DFT results

Calculations on an In atom (with a share of the trapped electrons; neighbours O at 2.12, 2.15, 2.20 and 2.33 Å; nearest metal In at 2.95 Å; 5.94 Å from the defect) at interstitial H (charge -1; as a hydroxyl; nearest metals Zn at 2.2 Å, Zn at 2.4 Å, In at 2.6 Å, In at 2.6 Å and In at 2.7 Å) in amorphous In-Zn oxide (In:Zn = 1:1) with r²SCAN (remark: such values missed their lab check, which had only other elements; a learned potential made the glass; metals trap two of the electrons, and in HSE06 such forms are almost never as stable as charge +1; includes a lasting rearrangement of the glass) yield a ¹¹⁵In nuclear quadrupole coupling constant (C_Q) of -98 MHz and an EFG tensor asymmetry of 0.51.

With LAK on r²SCAN geometries, we obtain for an In atom (bonded to 5 O at 2.09 to 2.13 Å) in amorphous InGaZnO4 of low density (5.53 g/cm³) (defect-free, quenched sample 2) (remark: such values missed their lab check, which had only other elements; a learned potential made the glass) a ¹¹⁵In nuclear quadrupole coupling constant (C_Q) of 197 MHz.

With HSE06 ΔSCF, we obtain for an Al atom (bonded to 4 O at 1.71 to 1.88 Å; 5.8 Å into the amorphous Al2O3 from the interface) in a stack of Al2O3 on As-terminated In0.5Ga0.5As(001) (remark: atoms' shifts narrowly missed their lab check; one small model of the interface; the alloy is an ordered stand-in; the frozen core made Al's shifts 12% off in test molecules) an Al 2p chemical shift from the average binding energy in the bulk-like region of the amorphous Al$_{2}$O$_{3}$ of -0.35 eV.

With r²SCAN+rVV10, we obtain for a C atom (bonded to 2 H and C, and to Ir of the surface; one of 2 alike) of intact adsorbed C2H4 on pristine Ir(111) (adsorbate coverage of 0.98 per nm²) a bonded C–H distance of 1.09 Å, a d_C-C of 1.49 Å, a C–Ir bond length to the surface of 2.13 Å and a height above the topmost non-hydrogen atom of the adsorbate-free surface of 2.1 Å.

Calculations on a Ga atom (bonded to 4 O; 3.87 Å from the defect) at an O vacancy holding one H (charge +1; as H on metal; the missing O was bonded to 3 Ga; nearest metals Ga at 1.7 Å, Ga at 1.8 Å, Ga at 2.2 Å, Ga at 3.5 Å and Ga at 3.5 Å) in amorphous gallium zinc oxide with an atomic Ga:Zn ratio of 5:1 with HSE06 on r²SCAN geometries (remark: such values missed their lab check; a learned potential made the glass) yield a ⁷¹Ga C_Q of 24.2 MHz.

Calculations on the hcp Ru(0001)/12.3 Cl atoms per nm²/hcp Ru(0001) junction (written bottom/top, parallel close-packed rows) with PBEsol (remark: the same calculation in r2SCAN missed its lab check; an idealized interface; a small or negative work is unsure) yield a W$_{sep}$ at the weakest cut of 0.02 J/m².

With HSE06 (partly with r²SCAN force constants) + T-matrix and Boltzmann transport, we obtain for a Sn-for-P substitution (Sn$_\text{P}$) in zinc-blende indium monophosphide (defect charge -1, concentration 1e20 cm⁻³, carrier-phonon scattering not included) (remark: the same calculation in r2SCAN missed its lab check on dopants that give free carriers) a mean phonon-defect scattering rate at 0.5 THz (mass perturbation only) of 0.028 ns⁻¹, a mean phonon-defect scattering rate at 1 THz (mass perturbation only) of 0.68 ns⁻¹, a mean phonon-defect scattering rate at 1.5 THz (mass perturbation only) of 9.3 ns⁻¹, a mean phonon-defect scattering rate at 2 THz (mass perturbation only) of 19 ns⁻¹ and a mean phonon-defect scattering rate at 3 THz (mass perturbation only) of 7.4 ns⁻¹.

With PW6B95-D3(BJ)//ωB97X-D3(BJ), we obtain for the gas-phase oxidative addition Rh(C2H4)Cp + H2 → RhH2(C2H4)Cp (remark: the same calculation in ωB97M-V missed its lab check on transition metals' reaction enthalpies) a ΔH$_{r}$(T = 298 K) of -99.5 kJ/mol.

Calculations on the reaction AlEt3 → AlEt2* + Et* (AlEt3 = triethylaluminium) on bare W(110) surface (1.13 nm² of surface per supercell) with RPBE//r²SCAN+rVV10 (remark: r2SCAN+rVV10 missed its lab check on barriers; a lower path may exist; the saddle may be that of another motion) yield an energy of the transition state with respect to the separated reactants of -0.47 eV and a largest E$_{a}$ from a path minimum of 0.06 eV.

Calculations on a surface O atom (bonded to Si, and to La of the adsorbate; accepting an H bond from O; 0.3 Å below the adsorbate-free surface's top heavy atom; one of 2 alike) beside the adsorbed product of the step La-O-H* + Hf(NMe2)4 → La-O-Hf(NMe2)3* + HNMe2 (earlier: LaCp3 binds at O-H and loses Cp as CpH, then H2O replaces the grafted group's Cp with OH, releasing CpH (twice)) on (101) surface of α-cristobalite SiO$_{2}$ with a single-silanol density of 4.9 nm⁻² (adsorbate coverage of 0.61 per nm²) with r²SCAN on r²SCAN+rVV10 geometries (remark: the product may have lower forms) yield an atoms-in-molecules (AIM) charge on O in the ground state of -1.54 e, a Bader charge on core-ionised O, counting the hole's positive charge of -0.87 e and a range of initial-state O 1s core-level shifts among like atoms (max − min) of 0.10 eV.

With r²SCAN on r²SCAN+rVV10 geometries, we obtain for an O atom (in C2H3O2; bonded to C, and to Hf of the surface; one of 2 alike) of reacted acetic acid (split into C2H3O2 (on Hf) and H (on O)) on hydroxylated monoclinic HfO2(-111), with 2.3 terminal OH and 2.3 bridging OH per nm² (coverage 0.76 per nm²) (remark: other products may be lower) an atoms-in-molecules (AIM) charge on O in the ground state of -1.25 e, a Bader charge on core-ionised O, counting the hole's positive charge of -0.73 e and a ΔN$_{Bader}$ of the adsorbate (core-hole state minus ground state, overestimates charge transfer) of 0.19.

Calculations on a free-standing 1.04 nm diameter [110] nanowire of Au in Fm-3m (14 atoms per repeat) with r²SCAN (remark: not checked against measurements) yield an E − E$_{bulk}$ per atom at 0 K of 0.450 eV/atom and an excess energy per unit nominal surface area at 0 K of 1.06 J/m².